Task: estimate the r2SCAN ΔSCF on r2SCAN+rVV10 geometries result for a Si atom (in H6NSi2; bonded to 3 H and N; one of 2 alike) of reacted trisilylamine (split into SiH3 (on Ge) and H6NSi2 (on Si)) on pristine Si₀.₅Ge₀.₅(100) with buckled dimers in a p(2×2) arrangement (coverage 0.82 per nm²) (remark: not checked against measurements; one random arrangement of the alloy; other products may be lower).
Answer: core-level Si 2p3/2 binding-energy shift (relative to Si bonded to 3 H and N in gaseous SiH3(NSi2H6)) -1.47 eV, initial-state part of the Si 2p3/2 shift (relative to Si bonded to 3 H and N in gaseous SiH3(NSi2H6)) 0.28 eV and final-state (screening) part of the Si 2p3/2 shift (relative to Si bonded to 3 H and N in gaseous SiH3(NSi2H6)) -1.75 eV

Task: estimate the PBEsol ΔSCF on r2SCAN+rVV10 geometries result for a Si atom (in ClH2Si; bonded to 2 H and Cl, and to Pt of the surface) of the adsorbed product of the step SiH2Cl2 → SiH2Cl* + Cl* on adsorbate-free Pt(111) (coverage 0.94 per nm²) (remark: not checked against measurements; the program warned about the relaxation's electronic state; the product may have lower forms).
Answer: core-level Si 2p3/2 binding-energy shift (relative to Si bonded to 2 H and 2 Cl in gaseous SiH2Cl2, after adding the adsorbate-free surface's work function) -2.75 eV

Q: What does r2SCAN ΔSCF on r2SCAN+rVV10 geometries give for a Si atom (in H5N2Si; bonded to 2 H and N, and to N of the surface) of the adsorbed product of the step N-SiH2Cl* + N2H4 → N-SiH2(NHNH2)* + HCl (earlier: SiH2Cl2 binds at N-H and loses Cl as HCl) on (0001)-oriented β-Si₃N₄ with surface concentrations of 6.0 × 10¹⁴ NH₂/cm² and 6.0 × 10¹⁴ NH/cm² (coverage 0.67 per nm²) (remark: not checked against measurements; the product may have lower forms)?
A: The core-level Si 2p3/2 binding-energy shift (relative to Si bonded to 2 H and 2 Cl in gaseous SiH2Cl2) is -3.62 eV, the initial-state part of the Si 2p3/2 shift (relative to Si bonded to 2 H and 2 Cl in gaseous SiH2Cl2) is -2.51 eV and the final-state (screening) part of the Si 2p3/2 shift (relative to Si bonded to 2 H and 2 Cl in gaseous SiH2Cl2) is -1.11 eV.

Q: What does PBEsol ΔSCF on r2SCAN+rVV10 geometries give for a Si atom (in C3H9Si; bonded to 3 C, and to O of the surface) of reacted SiMe3(NHSiMe3) (split into C3H10NSi (on Hf) and C3H9Si (on O)) on clean monoclinic HfO₂(001) slab (coverage 0.95 per nm²) (remark: not checked against measurements; the surface is metastable, as it has a lower form; other products may be lower)?
A: The core-level Si 2p3/2 binding-energy shift (relative to Si bonded to N and 3 C in gaseous SiMe3(NHSiMe3)) is 0.46 eV.

Q: What does r2SCAN ΔSCF on r2SCAN+rVV10 geometries give for a Si atom (in C4H13N2O3Si; bonded to H and 2 N, and to O of the surface) of the adsorbed product of the step O-SiH(NMe2)2* + O3 → O-SiH(NMe2)(NMeCH2-OOOH)* (earlier: SiH(NMe2)3 binds at O-H and loses NMe2 as HNMe2) on (101) surface of α-cristobalite SiO₂ with a single-silanol density of 4.9 nm⁻² (coverage 0.61 per nm²) (remark: not checked against measurements; the product may have lower forms)?
A: The core-level Si 2p3/2 binding-energy shift (relative to Si bonded to H and 3 N in gaseous SiH(NMe2)3) is 1.29 eV, the initial-state part of the Si 2p3/2 shift (relative to Si bonded to H and 3 N in gaseous SiH(NMe2)3) is 1.75 eV and the final-state (screening) part of the Si 2p3/2 shift (relative to Si bonded to H and 3 N in gaseous SiH(NMe2)3) is -0.46 eV.

Task: estimate the PBEsol ΔSCF on r2SCAN+rVV10 geometries result for a Si atom (in C3H9Si; bonded to 3 C, and to O of the surface) of reacted SiMe3Cl (split into C3H9Si (on Cu and O) and Cl (on Cu)) on clean Cu₂O(111) surface (coverage 0.81 per nm²) (remark: not checked against measurements; another termination may be more stable; the surface is metastable, as it has a lower form; includes a rearrangement of the slab; other products may be lower).
Answer: core-level Si 2p3/2 binding-energy shift (relative to Si bonded to 3 C and Cl in gaseous SiMe3Cl) -0.67 eV

Task: estimate the r2SCAN ΔSCF on r2SCAN+rVV10 geometries result for a Si atom (bonded to 2 H and I, and to O of the surface) of intact adsorbed SiH2I2 on clean monoclinic ZrO₂(1̄11) slab (coverage 0.75 per nm²) (remark: not checked against measurements; partly dissociated, with a bond stretched by over 18%; at best metastable, as a reacted form is lower).
Answer: core-level Si 2p3/2 binding-energy shift (relative to Si bonded to 2 H and 2 I in gaseous SiH2I2) -1.29 eV, initial-state part of the Si 2p3/2 shift (relative to Si bonded to 2 H and 2 I in gaseous SiH2I2) -0.33 eV and final-state (screening) part of the Si 2p3/2 shift (relative to Si bonded to 2 H and 2 I in gaseous SiH2I2) -0.96 eV

Task: estimate the PBEsol ΔSCF on r2SCAN+rVV10 geometries result for a Si atom (bonded to H and 3 N) of intact adsorbed SiH(NMe2)3 on TiO₂(101) (anatase, clean surface) (coverage 0.86 per nm²) (remark: not checked against measurements; at best metastable, as a reacted form is lower).
Answer: core-level Si 2p3/2 binding-energy shift (relative to Si bonded to H and 3 N in gaseous SiH(NMe2)3) 1.03 eV

Q: What does RPBE ΔSCF on r2SCAN+rVV10 geometries give for a Si atom (bonded to 4 W of the surface) of reacted SiI4 (split into Si (on W) and 4 × I (on W)) on bare W(110) (coverage 0.88 per nm²) (remark: not checked against measurements; other products may be lower)?
A: The core-level Si 2p3/2 binding-energy shift (relative to Si bonded to 4 I in gaseous SiI4, after adding the adsorbate-free surface's work function) is -5.66 eV.

Task: estimate the PBEsol ΔSCF on r2SCAN+rVV10 geometries result for a Si atom (bonded to 3 H and Si, and to O of the surface) of intact adsorbed Si2H6 on hydroxylated (0001) slab of wurtzite ZnO (bridging OH: 5.6 nm⁻²) (coverage 0.92 per nm²) (remark: not checked against measurements; the slab has an unscreened polarization field; at best metastable, as a reacted form is lower; a bond of the surface opens).
Answer: core-level Si 2p3/2 binding-energy shift (relative to Si bonded to 3 H and Si in gaseous Si2H6) -2.52 eV

Task: estimate the r2SCAN ΔSCF on r2SCAN+rVV10 geometries result for a Si atom (bonded to 2 H and 2 N, and to 2 Mo of the surface) of intact adsorbed SiH2(NMe2)2 on adsorbate-free Mo(110) (coverage 0.89 per nm²) (remark: not checked against measurements).
Answer: core-level Si 2p3/2 binding-energy shift (relative to Si bonded to 2 H and 2 N in gaseous SiH2(NMe2)2, after adding the adsorbate-free surface's work function) -1.15 eV, initial-state part of the Si 2p3/2 shift (relative to Si bonded to 2 H and 2 N in gaseous SiH2(NMe2)2, after adding the adsorbate-free surface's work function) 1.73 eV and final-state (screening) part of the Si 2p3/2 shift (relative to Si bonded to 2 H and 2 N in gaseous SiH2(NMe2)2, after adding the adsorbate-free surface's work function) -2.88 eV

Q: What does r2SCAN ΔSCF on r2SCAN+rVV10 geometries give for a Si atom (in C3H9Si; bonded to 3 C, and to Si of the surface) of reacted SiMe3(NHSiMe3) (split into C3H9Si (on Si) and C3H10NSi (on Si)) on clean NiSi(010) (Pnma setting, b the shortest axis) (coverage 0.44 per nm²) (remark: not checked against measurements; the thin slab distorts; the surface is metastable, as it has a lower form; other products may be lower)?
A: The core-level Si 2p3/2 binding-energy shift (relative to Si bonded to N and 3 C in gaseous SiMe3(NHSiMe3), after adding the adsorbate-free surface's work function) is -1.59 eV, the initial-state part of the Si 2p3/2 shift (relative to Si bonded to N and 3 C in gaseous SiMe3(NHSiMe3), after adding the adsorbate-free surface's work function) is 0.81 eV and the final-state (screening) part of the Si 2p3/2 shift (relative to Si bonded to N and 3 C in gaseous SiMe3(NHSiMe3), after adding the adsorbate-free surface's work function) is -2.40 eV.